| compound | space group | functional | remark | bulk modulus B [GPa] |
|---|---|---|---|---|
| hexagonal BaCuAs | P6_3/mmc | PBEsol | - | 60 |
| tetragonal Sc6Co3IrSn2 | I4mm | PBEsol | - | 98 |
| monoclinic LaMg2Zn2 | C2/m | MACE-MPA-0 (machine-learned potential) | doubtful: it relaxed to a cell whose proportions differ from the given one's by over 8% | 44 |
| tetragonal Ca3ZnN2O | P4/mmm | MACE-MPA-0+D3(BJ) (machine-learned potential) | - | 85 |
| InAlTe3 | R3c | r2SCAN | - | 52 |
| trigonal MgSn2Te3 | P-3m1 | MACE-MPA-0 (machine-learned potential) | - | 40 |
| cubic HfIrPdIn | F-43m | HSE06 | - | 184 |
| orthorhombic Sr2PtO4 | Cmmm | PBEsol | - | 98 |
| tetragonal Cs2CuAuBr6 | I4/mmm | PBEsol | - | 16 |
| cubic Ba2TiPtO6 | Fm-3m | PBEsol | - | 182 |
| cubic Li2RhSb | F-43m | rev-vdW-DF2 | - | 79 |
| orthorhombic HfPb2GeO8 | Cmmm | PBEsol | - | 173 |
| orthorhombic HfZr2TiN4 | Pmm2 | PBEsol | - | 270 |
| Sc3AuGa2AlGe2 | Amm2 | PET-OMAD-S (machine-learned potential) | - | 93 |
| tetragonal Pd2AuAl | P4/mmm | PET-OMat-S (machine-learned potential) | - | 146 |
| rhombohedral LaInS2 | R-3m | PBEsol | - | 44 |
| monoclinic Be3Zn3S2Se4 | Cm | PBEsol | - | 75 |
| monoclinic ordered MoGe0.5Si1.5 | C2 | MACE-MPA-0 (machine-learned potential) | - | 221 |
| trigonal HfSnSe2Te2 | P-3m1 | rVV10 | - | 32 |
| cubic Sr6SnPbNF | F-43m | SevenNet-0 (machine-learned potential) | - | 31 |
| tetragonal SrZn3Al | I4mm | HSE06 | - | 50 |
| hexagonal Zr4GaN2S | P-6m2 | PBEsol | - | 169 |
| tetragonal Fe8Co2SnGe | I4/mmm | PBEsol | - | 200 |
| tetragonal Li2InGaTe4 | I-4 | PET-OMat-S (machine-learned potential) | - | 25 |
| trigonal Y3SbTe2 | P-3m1 | PET-OMat-S (machine-learned potential) | - | 60 |
| monoclinic IrRh2P3I5Cl | Cm | rVV10 | - | 41 |
| tetragonal CuAuIn4 | P4/mmm | PBEsol | - | 71 |
| SrCaAuAs | F-43m | PET-OMAD-S (machine-learned potential) | - | 49 |
| Fr2Rb2Ag4TeSe3 | Cm | PBEsol | - | 30 |
| tetragonal Mg3Au2In | P4/mmm | MACE-MPA-0 (machine-learned potential) | - | 54 |
| monoclinic MgAs2O6 | C2/m | PBEsol | - | 52 |
| Li2Al2S3Se | C2 | PET-OMat-S+D3(BJ) (machine-learned potential) | - | 49 |